Formula, Symmetry, expt., Method, Rigidity modulus [GPa], Young's modulus of elasticity [GPa], Poisson's ratio, Density [g/cm3], Inverse volume compressibility [GPa], Elastic anisotropy index Aᵁ
AlVWO6, P-31c, -, r2SCAN+U, 67.2, 182, 0.35, 6.50, 199, 2.2
Au-Pb compound AuPb3, I-42m, density 12.8 g/cm³ (tetragonal), r²SCAN, 11.9, 33.3, 0.40, 12.4, 53.7, 0.45
Fe3O2F4, C2/m, -, r2SCAN+U, 54.4, 144, 0.33, 4.47, 139, 1.5
Cr-Fe-Ir compound CrFe2Ir, I-4m2, -, r²SCAN, 80.2, 209, 0.30, 11.4, 178, 1.3
scandium copper selenide (Sc3CuSe), Cmcm, -, r²SCAN, 35.3, 92.1, 0.30, 4.42, 77.3, 0.98
lanthanum ruthenium telluride (La3RuTe2), I4/mmm, -, r2SCAN+rVV10, 25.8, 66.6, 0.29, 6.76, 53.2, 1.5
Sc-Pd-Ga compound Sc3Pd4Ga, P4/mmm, -, r²SCAN, 30.7, 85.2, 0.39, 7.73, 128, 0.82
NaNbS2, P63/mmc, -, r²SCAN, 54.6, 134, 0.23, 4.18, 82.7, 0.14
Zr4CO, Pnc2, -, r²SCAN, 77.8, 201, 0.29, 6.61, 161, 0.16
SrZnOTe, Pnma, -, r²SCAN, 23.9, 62.2, 0.30, 5.19, 50.0, 1.3
La-Co-Ru compound La3CoRu, P2_1/m, -, r²SCAN, 13.2, 36.4, 0.38, 7.53, 47.5, 2.0
copper gold fluoride (Cu2AuF8), P-1, -, r2SCAN+rVV10, 13.6, 36.7, 0.35, 5.61, 39.4, 3.2
nickel palladium selenide (Ni2PdSe6), C2/m, -, r2SCAN+rVV10, 27.4, 71.6, 0.31, 6.89, 50.9, 3.6
La-Ag-Zn compound LaAg2Zn4, I4/mmm, -, r²SCAN, 30.8, 82.4, 0.34, 8.09, 84.7, 1.5
K3GeTe3, C2/c, -, r2SCAN+rVV10, 9.8, 23.6, 0.20, 3.70, 12.6, 0.84
Ni-Pd-Zn compound Ni2PdZn3, P4/mmm, -, r²SCAN, 59.3, 159, 0.34, 9.40, 167, 3.3
Pt2Ga2O7, Fd-3m, -, r²SCAN, 102, 265, 0.30, 9.44, 225, 0.86
Sc-Ga-Al compound Sc5Ga2Al, I4/mcm, -, r²SCAN, 46.9, 116, 0.24, 3.82, 72.7, 0.82
L12 PtCu3, -, -, r²SCAN, 61.1, 166, 0.36, 12.8, 190, 1.2
La2RuAu3Al4, P-4m2, -, r²SCAN, 50.5, 131, 0.30, 8.88, 109, 0.11
antifluorite Li2Te, -, "density 3.39 g/cm³ (fluorite, X-ray)", r²SCAN, 19.9, 47.9, 0.20, 3.40, 26.8, 0.12
Zr-Pd-Au compound ZrPd3Au4, Immm, -, r²SCAN, 48.8, 133, 0.36, 14.8, 163, 0.57
potassium copper hafnium sulfide (KCuHfS3), Cmcm, -, r²SCAN, 29.1, 71.9, 0.24, 4.90, 40.6, 2.1
Cr-Mn-Al compound CrMnAl2, P4mm, -, r²SCAN, 76.6, 181, 0.18, 4.84, 93.3, 1.4